| Crystal | Space group | System | Theory | Maximum local spin moment [μ_B] |
|---|---|---|---|---|
| tetragonal InKTe<sub>2</sub> | I4/mcm | v<sub>K</sub><sup>0</sup> center, cell size N<sub>atoms</sub> = 32 | GGA-PBEsol | 0.043 |